First-principles data

Within r2SCAN, for the best-conducting or the mean polarisation, Mn2Fe3Al4 [P-3m1] (remark: above a zero of ε1 at 2.04 eV that is too damped to count) is found to have an energy of the lowest-lying plasmon mode for the most conducting or the mean polarization of 18.05 eV.
TmMg3Au2 [P-62m] was studied in r2SCAN, for the best-conducting or the mean polarisation, where its energy of the lowest-lying plasmon mode for the most conducting or the mean polarization equals 10.42 eV.
Within r2SCAN, for the best-conducting or the mean polarisation, Sc3SiN2 [P63/mmc] (remark: above a zero of ε1 at 3.24 eV that is too damped to count) is found to have an energy of the lowest-lying plasmon mode for the most conducting or the mean polarization of 13.95 eV.
Within r2SCAN, for the best-conducting or the mean polarisation, HfBi [Cmcm] (remark: above a zero of ε1 at 0.37 eV that is too damped to count) is found to have an energy of the lowest-lying plasmon mode for the most conducting or the mean polarization of 17.10 eV.